Simulation summary

Ruddlesden-Popper Sr4Ti3O10 supercell (2 f.u.) in which Ca replaces 2 of the Sr atoms, lowest arrangement found, stress-free, space group Pc, the ideal Ruddlesden-Popper cell's axes a ≤ b | DFT (LDA) (remark: not checked against measurements; the Ruddlesden-Popper cell can't hold tilts that may lower it; includes local shifts around the defects) | average Ti polar off-centering along a 0.028 angstrom | average polar displacement of Ti along b 0.028 angstrom | mean polar displacement Δ_Ti along c 0.005 angstrom